First-principles data

According to PBEsol, a sheet of Mn2AsPS6 (remark: doubtful: the cell and its end members may not have kept one structure) has an energy of mixing from MnPS3 and MnAsS3 as such sheets of -37.48 meV/atom.